Computed values

LiMo₂SbO₈ in #15 / HSE06 hybrid DFT / ε_inf: 4.65 / optical refractive index: 2.16 / linear birefringence: 0.145 / below-bandgap Fresnel reflectance: 0.134 / electronic polarisability: 19.2 Å³ per formula unit